Simulation summary

Crystal, Symmetry, Case, Functional, Remark, Conduction-band effective mass [mₑ]
RhAl3S6, "R-3, No. 148", -, DFT (r2SCAN), -, 0.70
Li4Ta7Nb5O32, P1, -, r2SCAN+rVV10, doubtful, 3.84
PdTl2Br2Cl4, "I4/mmm, No. 139", -, DFT (PBEsol), -, 0.46
Sb2Ge2O7, "C2/m, No. 12", -, SG4, -, 0.43
Cs3Ag2I, "C2/c, No. 15", -, DFT (PBEsol), doubtful, 0.74
AgCuAl2S4, I-42m, -, DFT (r2SCAN), -, 0.25
Mn2NiO8, P-3, -, MS-B86bl, -, 1.68
SnSiS3, "R3c, No. 161", -, hybrid DFT (HSE06), doubtful, 0.74
WMo2S5Te, Cm, -, r2SCAN+D3(BJ), -, 0.64
WSTe, "Pm, No. 6", "atomically thin sheet, 1 layer", r2SCAN+D3(BJ), -, 0.38
Cd5S4Se, "I-4, No. 82", -, HISS+SOC, -, 0.17
InPbClI2, "Cmcm, No. 63", -, r2SCAN+rVV10, -, 0.42
Zn2SnSiAs4, I-42m, -, HISS, doubtful, 0.16
Lu4ZrTi3O14, "R-3m, No. 166", -, DFT (r2SCAN), -, 0.98
Zr4Au4AlGa3, "P-43m, No. 215", -, DFT-LDA, -, 0.36
rhombohedral CrCl3, R-3, "sheet, 1 layer", DFT (r2SCAN), doubtful, 3.28
Pb3Hg3SeS5, "Cm, No. 8", -, DFT (r2SCAN), -, 0.34
CoIrSb2P2, "Pc, No. 7", -, DFT (PBEsol), -, 0.53
Y6TaNbO14, "C2, No. 5", -, SCAN, -, 1.39
InGaAl10Sb2As10, Fmm2, -, DFT (r2SCAN), -, 0.32
Bi2S2Te, "R3m, No. 160", -, DFT-LDA, -, 0.21
AuGaTe2, "Ibam, No. 72", -, TASK, -, 0.17
LaAlTa2O8, "P2, No. 3", -, hybrid DFT (HSE06), -, 2.92
PbBiSbO6, "P312, No. 149", -, DFT (PBEsol), -, 0.43